a shorted capacitor of wurtzite Al0.67Sc0.33N (0001) between Pt(111) electrodes, 8 cation planes thick, ordered alloy with zigzag chains of the rarer cation, fcc Pt strained to fit the film, abrupt single-domain model, with Ta in place of the metal of the electrode's first plane at its top interface, polarized toward the top interface
functional: TASK on r2SCAN+rVV10 geometries
remark: not checked against measurements; an electrode reconstructed
top-interface electron Schottky barrier shift with respect to the unmodified interface: -0.53 eV